SrLaAuIn [No. 216]
functional: HSE12s
D(E) averaged from about 0.2 eV below to about 0.2 eV above EF: 0.665 states/eV per atom
average Fermi velocity: 4.936 10⁵ m/s

CoPtGe [F-43m]
functional: AM05+SOC
D(E) averaged from about 0.2 eV below to about 0.2 eV above EF: 0.615 states/eV per atom
average Fermi velocity: 4.654 10⁵ m/s

Mg2CoZn2Hg [No. 12], at the lattice parameters of Mg2CoZn2Cu
functional: LDA
D(E) averaged from about 0.2 eV below to about 0.2 eV above EF: 0.456 states/eV per atom

YPd6Zn [No. 123]
functional: r2SCAN-L
D(E) averaged from about 0.2 eV below to about 0.2 eV above EF: 0.912 states/eV per atom

HfTiGe4 [No. 38], +2.4% (001) biaxial strain
functional: HISS+SOC
D(E) averaged from about 0.2 eV below to about 0.2 eV above EF: 0.222 states/eV per atom
elastic strain energy: 15.91 meV per atom
half-trace of the in-plane stress tensor (compression negative): 6.044 GPa

Pb4SiGe3 [R3m]
functional: HSE06
D(E) averaged from about 0.2 eV below to about 0.2 eV above EF: 0.298 states/eV per atom

MgScCu2 [No. 225], -2% (111) biaxial strain
functional: WC
D(E) averaged from about 0.2 eV below to about 0.2 eV above EF: 0.687 states/eV per atom
average Fermi velocity: 4.832 10⁵ m/s

Ti4CoSi [No. 97]
functional: GAM
D(E) averaged from about 0.2 eV below to about 0.2 eV above EF: 1.298 states/eV per atom

TiNb2B4 [No. 71]
functional: LAK
D(E) averaged from about 0.2 eV below to about 0.2 eV above EF: 0.184 states/eV per atom

VSTe [No. 156]
functional: LDA
D(E) averaged from about 0.2 eV below to about 0.2 eV above EF: 0.882 states/eV per atom
near-EF spin polarization: 59.18 %
largest atomic spin magnetic moment: 1.068 μB

ScPdCuSn [F-43m]
functional: r2SCAN+SOC
D(E) averaged from about 0.2 eV below to about 0.2 eV above EF: 0.343 states/eV per atom
average Fermi velocity: 5.541 10⁵ m/s

Ti2Pt2NiCuAl2 [P-4m2], -3% uniaxial strain along [001], other dimensions held
functional: PBEsol
D(E) averaged from about 0.2 eV below to about 0.2 eV above EF: 0.625 states/eV per atom
elastic strain energy: 8.214 meV per atom
uniaxial stress (+ tensile, − compressive): -6.497 GPa

Sc2RuIr [No. 225]
functional: HSE06
D(E) averaged from about 0.2 eV below to about 0.2 eV above EF: 0.387 states/eV per atom
average Fermi velocity: 9.025 10⁵ m/s

HfTiTe4 [No. 10]
functional: HISS+SOC
D(E) averaged from about 0.2 eV below to about 0.2 eV above EF: 0.153 states/eV per atom

WRh [No. 51], +2.4% (010) biaxial strain
functional: MN15-L
D(E) averaged from about 0.2 eV below to about 0.2 eV above EF: 0.767 states/eV per atom
average Fermi velocity: 5.224 10⁵ m/s

Mn2CoGa [No. 216], +1.2% (001) biaxial strain
functional: LDA
remark: doubtful
D(E) averaged from about 0.2 eV below to about 0.2 eV above EF: 0.318 states/eV per atom
average Fermi velocity: 1.713 10⁵ m/s
near-EF spin polarization: 67.75 %
largest atomic spin magnetic moment: 2.237 μB
elastic strain energy: 2.612 meV per atom
half-trace of the in-plane stress tensor (compression negative): 3.281 GPa

SnZn3Se3Te [No. 160]
functional: r2SCAN+SOC
D(E) averaged from about 0.2 eV below to about 0.2 eV above EF: 0.157 states/eV per atom

CaMgAgY [No. 216]
functional: HSE06
D(E) averaged from about 0.2 eV below to about 0.2 eV above EF: 0.631 states/eV per atom
average Fermi velocity: 5.575 10⁵ m/s
isotropic shear modulus μ (Hill approximation): 19.33 GPa
Hill Young's modulus EH: 49.96 GPa
elastic tensor component C11: 55.86 GPa
elastic tensor component C12: 32.18 GPa

ZrVRu2 [No. 225]
functional: AM05
D(E) averaged from about 0.2 eV below to about 0.2 eV above EF: 1.212 states/eV per atom
average Fermi velocity: 2.419 10⁵ m/s

AgLa2Y [No. 119]
functional: r2SCAN
remark: doubtful: the average over energy may be far from the value at the Fermi level itself, and can even change the other way
D(E) averaged from about 0.2 eV below to about 0.2 eV above EF: 1.457 states/eV per atom

Ru2O3 [No. 167]
functional: PBEsol
D(E) averaged from about 0.2 eV below to about 0.2 eV above EF: 0.643 states/eV per atom

Rh2Cu3 [No. 166], at the lattice parameters of Au2Cu3
functional: LDA
D(E) averaged from about 0.2 eV below to about 0.2 eV above EF: 1.218 states/eV per atom
near-EF spin polarization: -43.25 %
largest atomic spin magnetic moment: 0.758 μB

Ag4Mg2InGa [No. 123]
functional: LDA
D(E) averaged from about 0.2 eV below to about 0.2 eV above EF: 0.209 states/eV per atom

W3Mn [Cmmm]
functional: HISS
D(E) averaged from about 0.2 eV below to about 0.2 eV above EF: 0.351 states/eV per atom
near-EF spin polarization: 41.94 %
largest atomic spin magnetic moment: 4.102 μB

SrPdSi3 [No. 107]
functional: WC
D(E) averaged from about 0.2 eV below to about 0.2 eV above EF: 0.333 states/eV per atom

Cd5Ag [No. 123]
functional: HSE12s
D(E) averaged from about 0.2 eV below to about 0.2 eV above EF: 0.323 states/eV per atom

Ca3Cu2Ga [No. 123]
functional: PBEsol
D(E) averaged from about 0.2 eV below to about 0.2 eV above EF: 0.651 states/eV per atom
isotropic shear modulus μ (Hill approximation): 24.52 GPa
Hill Young's modulus EH: 61.72 GPa
elastic tensor component C11: 66.00 GPa
elastic tensor component C12: 28.75 GPa
elastic tensor component C13: 31.59 GPa

TaTiGe [No. 189]
functional: WC
remark: doubtful: the average over energy may be far from the value at the Fermi level itself, and can even change the other way
D(E) averaged from about 0.2 eV below to about 0.2 eV above EF: 0.760 states/eV per atom

Ti2IrCu5 [No. 21]
functional: r2SCAN
D(E) averaged from about 0.2 eV below to about 0.2 eV above EF: 0.482 states/eV per atom

Hg2SnSiAs4 [No. 121]
functional: r2SCAN+SOC
D(E) averaged from about 0.2 eV below to about 0.2 eV above EF: 0.068 states/eV per atom

SrMgAl4 [P6/mmm], +1% uniaxial strain along [11-20]
functional: r2SCAN
D(E) averaged from about 0.2 eV below to about 0.2 eV above EF: 0.479 states/eV per atom

NbVN2 [No. 156], at the lattice parameters of NbAlN2
functional: PBEsol
D(E) averaged from about 0.2 eV below to about 0.2 eV above EF: 0.650 states/eV per atom
average Fermi velocity: 2.741 10⁵ m/s
Drude ħω_p (rms average over x, y and z): 3.513 eV
ab-plane unscreened plasma frequency: 3.281 eV
Drude ħω_p (c-axis component): 3.937 eV
bulk resistivity × MFP, directional mean: 12.93 10⁻¹⁶ Ω m²